A native nitrogen interstitial paired with a hydrogen interstitial defect in GaN (charge 0, C1 symmetry) was studied in PBEsol at r2SCAN's lattice, where its hydrogen–nitrogen bond distance in the defect center equals 1.043 angstrom, its d(H···N) from the defect H to the closest acceptor it faces equals 2.072 angstrom and its length of the defect's N-N bond equals 1.431 angstrom.